DFT results

Crystal  Symmetry  System  Functional  Result
CuPd3Zr2  P4mm, No. 99  -  r2SCAN meta-GGA  density 9.34 g/cm³; energy above competing phases -9 meV/atom; cohesive energy 5.26 eV/atom; states at Fermi level 0.30 per eV per atom
Pt3Ni2  P-1, No. 2  ISPIN = 1  r2SCAN meta-GGA  formation energy 0.0 eV per atom